Within GFN1-xTB (tight binding), B1 silicon carbide is found to have an energy relative to the P63mc (form 1) phase of 828.0 meV/atom.